Formula & Space group & Functional & Result \\
\hline
Na$_{2}$LiAlAs$_{2}$ & Ibam & r²SCAN & c-axis hole effective mass 0.67 m_e; hole effective mass along [100] 0.72 m_e; m$_{h}$* (∥ b) 3.1 m_e \\
C$_{11}$H$_{19}$ClNNbOSi & P$\bar{1}$ & r2SCAN+rVV10 & silicon 3p occupation number per atom 1.5; Si 3p-band center vs. VBM (occupied states) -4.06 eV; carbon 2p occupation number per atom 3.1; C 2p-band center vs. VBM (occupied states) -4.11 eV; oxygen 2p occupation number per atom 5.0; O 2p-band center vs. VBM (occupied states) -3.61 eV \\
Rb$_{2}$LaPuO$_{6}$ & Fm$\bar{3}$m & r2SCAN+U & magnitude of the spin contribution to the plutonium magnetic moment in the presence of SOC 1.16 μ_B \\
Ba$_{2}$SrTeO$_{6}$ & Fm$\bar{3}$m & r²SCAN & average net Bader charge per Ba atom 1.61 e; average net Bader charge per Sr atom 1.59 e; average net Bader charge per Te atom 3.43 e; average net Bader charge per O atom -1.37 e \\